dried amorphous SiO2 substrate with exposed, strained silicon sites and 1.4 × 10¹⁴ free OH groups per cm², C atom (bonded to 3 H and Si; one of 3 alike) of intact adsorbed SiHMe3, coverage = 0.69/nm2 by HSE06 ΔSCF on r²SCAN+rVV10 geometries (remark: its lab check passed, but had no case like this; one small patch, and a learned potential made the glass; the surface is metastable, as it has a lower form; at best metastable, as a reacted form is lower) => C 1s core ionization energy (relative to the vacuum level of the surface with no adsorbate, calibrated using one experimental peak) 290.52 eV
gaseous butanethiol (BuSH), C atom (bonded to 2 H, C and S), molecule in isolation by HSE06 ΔSCF on r²SCAN+rVV10 geometries => carbon 1s ionisation energy referred to the vacuum level and calibrated against one measured line 291.31 eV, C 1s binding energy shift relative to C bonded to 4 H in gas-phase CH4 0.47 eV
amorphous HfO2 with 6.7 OH per nm², C atom (in CO2; bonded to 2 O, and to O of the surface) of reacted CO2 (turned into CHO3 (with OH from the slab, on Hf)), coverage 0.84 per nm² by HSE06 ΔSCF on r²SCAN+rVV10 geometries (remark: its lab check passed, but had no case like this; one small patch, and a learned potential made the glass; other products may be lower; less sure, as electrons probably drifted into a level that the hole pulls down) => C 1s core ionization energy (relative to the vacuum level of the surface with no adsorbate, calibrated using one experimental peak) 294.44 eV
clean (100) surface of silicon with p(2×2) ordering of buckled dimers, C atom (bonded to O and S, and to Si of the surface) of intact adsorbed COS, coverage = 0.85/nm2 by HSE06 ΔSCF on r²SCAN+rVV10 geometries (remark: its lab check passed, but had no case like this; partly dissociated, with a bond stretched by over 18%; less sure, as electrons probably drifted into a level that the hole pulls down) => C 1s core ionization energy (relative to the vacuum level of the surface with no adsorbate, calibrated using one experimental peak) 291.61 eV
Ru(0001), with a quarter layer of O in hcp hollows (2×2), C atom (bonded to 3 H and N; C-N 1.45 Å; one of 2 alike) of intact adsorbed SiMe2(NMe2)2, coverage 0.99 per nm² by RPBE ΔSCF on r²SCAN+rVV10 geometries (remark: its lab check passed, but had no case like this; the hole is probably overscreened in this small cell) => C 1s core-level binding energy relative to EF (calibrated against one experimental peak) 285.67 eV
bare (111)-oriented copper surface, C atom (in C2H5S; bonded to 3 H and C) of the adsorbed product of the step EtSH → SEt* + H* (EtSH dissociates at a bond to H), coverage = 1.14/nm2 by RPBE ΔSCF on r²SCAN+rVV10 geometries (remark: its lab check passed, but had no case like this; the product may have lower forms) => C 1s core-level binding energy relative to EF (calibrated against one experimental peak) 284.64 eV
NH2/NH-terminated a-Si3N4 (4.3 NH2 nm⁻², 4.3 NH nm⁻²), C atom (bonded to 3 H and Al; one of 2 alike) of intact adsorbed AlMe2(OiPr), coverage = 0.86/nm2 by r²SCAN ΔSCF on r²SCAN+rVV10 geometries (remark: its lab check passed, but had no case like this; one small patch, and a learned potential made the glass; the surface is metastable, as it has a lower form) => C 1s core ionization energy (relative to the vacuum level of the surface with no adsorbate, calibrated using one experimental peak) 287.43 eV
clean m-ZrO2(-111), C atom (bonded to 3 H and N, and to Zr of the surface) of intact adsorbed HfCp(NMe2)3, coverage = 0.75/nm2 by r²SCAN ΔSCF on r²SCAN+rVV10 geometries (remark: its lab check passed, but had no case like this) => C 1s core ionization energy (relative to the vacuum level of the surface with no adsorbate, calibrated using one experimental peak) 290.72 eV
pristine RuAl (110) facet, C atom (bonded to O and Mo, and to 2 Ru of the surface) of intact adsorbed Mo(CO)6, coverage = 1.00/nm2 by RPBE ΔSCF on r²SCAN+rVV10 geometries (remark: its lab check passed, but had no case like this; at best metastable, as a reacted form is lower) => C 1s core-level binding energy relative to EF (calibrated against one experimental peak) 285.41 eV
4H-SiC(0001), with one H on each top Si atom, surface C atom (bonded to 3 Si, and to O of the adsorbate; 0.5 Å below the adsorbate-free surface's top heavy atom) beside adsorbed atomic O, coverage 1.02 per nm² by r²SCAN ΔSCF on r²SCAN+rVV10 geometries (remark: at best metastable, as a reacted form is lower; a bond of the surface opens) => C 1s core ionization energy (relative to the vacuum level of the surface with no adsorbate, calibrated using one experimental peak) 289.40 eV, ΔBE(C 1s) vs. the substrate peak 1.43 eV, initial-state contribution to the substrate-referenced carbon 1s binding-energy shift 1.18 eV, final-state (screening) contribution to the C 1s binding energy shift from the substrate line 0.25 eV
bare Mo(110), C atom (bonded to 3 H and S) of intact adsorbed MeSO3H, coverage 0.89 per nm² by r²SCAN ΔSCF on r²SCAN+rVV10 geometries (remark: its lab check passed, but had no case like this; at best metastable, as a reacted form is lower; the hole is probably overscreened in this small cell; a charge-transfer final state, so the main line may lie higher) => C 1s core-level binding energy relative to EF (calibrated against one experimental peak) 287.29 eV
(001)-oriented anatase TiO2 after surface hydroxylation (4.7 × 10¹⁴ terminal OH groups/cm²), C atom (in C6H19N2Si, which has no bond to the surface; bonded to 3 H and Si; C-Si 1.86 Å) of reacted SiMe2(NMe2)2 (turned into C6H19N2Si (with H from the slab, with no bond to the surface)), coverage = 0.78/nm2 by PBEsol ΔSCF on r²SCAN+rVV10 geometries (remark: its lab check passed, but had no case like this; the real surface's full reconstruction is left out; other products may be lower) => C 1s core ionization energy (relative to the vacuum level of the surface with no adsorbate, calibrated using one experimental peak) 291.00 eV
α-Al2O3 (0001) (hydroxylated, bridging OH: 15.3 nm⁻²), C atom (in C13H17HfO; bonded to H, 2 C and Hf; C-C 1.41 to 1.42 Å, C-Hf 2.55 Å; one of 4 alike) of the adsorbed product of the step O-H* + Hf(MeCp)2Me(OMe) → O-Hf(MeCp)2(OMe)* + CH4, coverage = 0.73/nm2 by HSE06 ΔSCF on r²SCAN+rVV10 geometries (remark: its lab check passed, but had no case like this; the product may have lower forms) => C 1s core ionization energy (relative to the vacuum level of the surface with no adsorbate, calibrated using one experimental peak) 288.20 eV
gaseous N,N'-diisopropyl-N'',N''-dimethylguanidine (Hguan), C atom (bonded to 3 H and N; one of 2 alike), molecule in isolation by r²SCAN ΔSCF on r²SCAN+rVV10 geometries => carbon 1s ionisation energy referred to the vacuum level and calibrated against one measured line 291.00 eV, C 1s binding energy shift relative to C bonded to 4 H in gas-phase CH4 0.16 eV, C 1s CLS in the initial-state approximation, relative to C bonded to 4 H in an isolated CH4 molecule 0.86 eV, final-state contribution to the C 1s core-level shift relative to C bonded to 4 H in gas-phase CH4 -0.70 eV
bare Rh(111), C atom (in C2H5S; bonded to 3 H and C) of reacted EtSH (split into C2H5S (on Rh) and H (on Rh)), coverage 1.01 per nm² by RPBE ΔSCF on r²SCAN+rVV10 geometries (remark: its lab check passed, but had no case like this; other products may be lower) => C 1s core-level binding energy relative to EF (calibrated against one experimental peak) 284.92 eV
bare (0001)-oriented cobalt surface, C atom (bonded to N and 2 C) of intact adsorbed aniline, coverage = 1.19/nm2 by r²SCAN ΔSCF on r²SCAN+rVV10 geometries (remark: its lab check passed, but had no case like this) => C 1s core-level binding energy relative to EF (calibrated against one experimental peak) 285.90 eV
bare amorphous InGaZnO4 substrate, C atom (in C2H6N; bonded to 3 H and N; one of 2 alike) of reacted Ti(NMe2)4 (split into C6H18N3Ti (on O and Zn) and C2H6N (on Ga)), coverage = 0.86/nm2 by PBEsol ΔSCF on r²SCAN+rVV10 geometries (remark: its lab check passed, but had no case like this; one small patch, and a learned potential made the glass; other products may be lower) => C 1s core ionization energy (relative to the vacuum level of the surface with no adsorbate, calibrated using one experimental peak) 290.94 eV
pristine (010) facet of Pnma NiSi (smallest lattice constant b), C atom (bonded to 2 H and 2 C) of intact adsorbed EtCOOH, coverage = 0.89/nm2 by RPBE ΔSCF on r²SCAN+rVV10 geometries (remark: its lab check passed, but had no case like this; the thin slab distorts; the surface is metastable, as it has a lower form; at best metastable, as a reacted form is lower; a bond of the surface opens) => C 1s core-level binding energy relative to EF (calibrated against one experimental peak) 284.79 eV
bare (110)-oriented tungsten surface, C atom (bonded to 2 H and 2 C; C-C 1.52 to 1.53 Å) of intact adsorbed HexSH, coverage = 0.88/nm2 by PBEsol ΔSCF on r²SCAN+rVV10 geometries (remark: its lab check passed, but had no case like this; at best metastable, as a reacted form is lower; the hole is probably overscreened in this small cell; a charge-transfer final state, so the main line may lie higher) => C 1s core-level binding energy relative to EF (calibrated against one experimental peak) 285.50 eV
pristine TiN (100) facet, C atom (bonded to H and 2 O) of intact adsorbed HCOOH, coverage = 0.86/nm2 by r²SCAN ΔSCF on r²SCAN+rVV10 geometries (remark: its lab check passed, but had no case like this; at best metastable, as a reacted form is lower) => C 1s core-level binding energy relative to EF (calibrated against one experimental peak) 287.54 eV
bare (111)-oriented iridium surface, C atom (in CH3In; bonded to 3 H and In) of reacted InMe3 (split into CH3In (on Ir) and 2 × CH3 (on Ir)), coverage = 0.98/nm2 by PBEsol ΔSCF on r²SCAN+rVV10 geometries (remark: its lab check passed, but had no case like this; other products may be lower; a charge-transfer final state, so the main line may lie higher) => C 1s core-level binding energy relative to EF (calibrated against one experimental peak) 283.74 eV